{"compound": "Ti3Se4 (titanium selenide)", "space_group": "P6_3/m, No. 176", "system": "(10-10)-oriented surface", "method": "r2SCAN+D4", "specific surface energy [J m-2]": 0.73}
{"compound": "WBe2 intermetallic", "space_group": "P6_3/mmc, No. 194", "system": "(10-12)-oriented surface", "method": "r2SCAN", "specific surface energy [J m-2]": 3.67}
{"compound": "zinc-blende CuCl(331) surface", "method": "r2SCAN+rVV10", "remark": "perhaps lowered by a distortion", "specific surface energy [J m-2]": 0.24}
{"compound": "SrHfS3 (strontium hafnium sulfide)", "space_group": "R-3, No. 148", "system": "(0001)-oriented surface", "method": "r2SCAN", "specific surface energy [J m-2]": 0.47}
{"compound": "PdCdAs (palladium cadmium arsenide)", "space_group": "F-43m, No. 216", "system": "(210)-oriented surface", "method": "r2SCAN", "remark": "perhaps lowered by a distortion", "specific surface energy [J m-2]": 0.62}
{"compound": "TaNiGe (tantalum nickel germanide)", "space_group": "Pnma, No. 62", "system": "(013)-oriented surface, without spin polarization", "method": "r2SCAN", "specific surface energy [J m-2]": 2.20}
{"compound": "Al4LuC3N(11-20) surface", "space_group": "P3m1, No. 156", "method": "r2SCAN", "specific surface energy [J m-2]": 2.33}
{"compound": "TlTiS2 (thallium titanium sulfide)", "space_group": "P6_3/mmc, No. 194", "system": "(10-10)-oriented surface", "method": "r2SCAN", "specific surface energy [J m-2]": 0.41}
{"compound": "Ru4AlGe3", "space_group": "P4/mmm", "system": "(103) surface", "method": "r2SCAN", "specific surface energy [J m-2]": 1.84}
{"compound": "BiGa3InNa3KSb15(001) surface", "space_group": "Pm, No. 6", "method": "r2SCAN+rVV10", "specific surface energy [J m-2]": 0.48}
{"compound": "Zn2Ge2AsP3(100) surface", "space_group": "C2, No. 5", "method": "r2SCAN", "specific surface energy [J m-2]": 0.91}
{"compound": "Be2B3C2N7", "space_group": "P1", "system": "(3-50) surface", "method": "r2SCAN+rVV10", "remark": "may be polar", "specific surface energy [J m-2]": 3.02}
{"compound": "ZnTe (zinc telluride)", "space_group": "P6_422, No. 181", "system": "(10-12)-oriented surface", "method": "r2SCAN+rVV10", "specific surface energy [J m-2]": 0.39, "measured": "ZnTe (F-43m): surface energy 0.56 J/m² ((110) face, fracture energy, fracture experiments)"}
{"compound": "LaSiP3(130) surface", "space_group": "Pna2_1, No. 33", "method": "r2SCAN", "specific surface energy [J m-2]": 0.76}
{"compound": "BeGa2O4", "space_group": "Pnma", "system": "(210) surface", "method": "r2SCAN", "specific surface energy [J m-2]": 1.06}
{"compound": "NbTi3C2N2(001) surface", "space_group": "P4/mmm, No. 123", "method": "r2SCAN", "specific surface energy [J m-2]": 1.53}